DFT results

* noncrystalline SiO₂ having OH at an areal density of 4.1 per nm², plus the surface species produced by O-H* + Ru(PhEt)(Et-chd) → O-Ru(PhEt)(Et-chd·H)*, H2 adsorbed, in-plane cell area 1.45 nm²: transition-state theory on ωB97M-V//r2SCAN+rVV10 (remark: not checked against measurements; one patch of a glass that a learned potential made; the precursor's own reaction is doubtful; the slab has a lower form) common logarithm of k_des in s⁻¹ for the molecularly adsorbed species leaving intact at 350 °C 13.1, common logarithm of k_des in s⁻¹ for the molecularly adsorbed species leaving intact at 450 °C 13.1